Simulation summary

Boltzmann equation in r2SCAN+U, with Pt's mass set to 47.9 run on O6 Pt2 Ti1 [P4_2/mnm], temperature: 300, mass of: Pt, mass: 47.9 finished: relative coherence contribution to the lattice thermal conductivity at 300 K (BTE, r2SCAN+U, mass of one element modified) = 1.62 %, four-phonon scattering fraction for heat-carrying phonons at 300 K (BTE, r2SCAN+U, one element's mass changed) = 5.8 %, κ-weighted median phonon MFP at 300 K with mass substitution on one element (Boltzmann transport, r2SCAN with Hubbard U) = 70.0 nm, lattice thermal conductivity along the a axis at 300 K from the Boltzmann transport equation using r²SCAN+U, with the mass of one element altered = 29.19 W/mK, κph along b (300 K, Peierls–Boltzmann equation, r²SCAN+U, mass substitution on one element) = 29.19 W/mK, phonon thermal conductivity in the c direction at 300 K from the BTE with r2SCAN+U force constants and an artificial mass for one element = 37.30 W/mK
Boltzmann equation in r2SCAN+U, with Na's mass set to 39.1 run on sodium cuprate(III) (NaCuO2) [C2/m], temperature: 300, mass of: Na, mass: 39.1 finished: relative coherence contribution to the lattice thermal conductivity at 300 K (BTE, r2SCAN+U, mass of one element modified) = 1.27 %, four-phonon scattering fraction for heat-carrying phonons at 300 K (BTE, r2SCAN+U, one element's mass changed) = 14.0 %, κ-weighted median phonon MFP at 300 K with mass substitution on one element (Boltzmann transport, r2SCAN with Hubbard U) = 16.4 nm, lattice thermal conductivity along the a axis at 300 K from the Boltzmann transport equation using r²SCAN+U, with the mass of one element altered = 5.46 W/mK, κph along b (300 K, Peierls–Boltzmann equation, r²SCAN+U, mass substitution on one element) = 31.51 W/mK, phonon thermal conductivity in the c direction at 300 K from the BTE with r2SCAN+U force constants and an artificial mass for one element = 6.38 W/mK